DFT results

With r2SCAN, we obtain for a pair made of substitutional aluminum on the gallium site and a nitrogen self-interstitial in gallium nitride (GaN) (C1-symmetric defect with net charge -1) a N–N bond length at the defect of 1.487 angstrom, an average distance between the defect Al atom and 4 neighboring N atoms of 1.904 angstrom and a net μ_spin of 0 μ_B.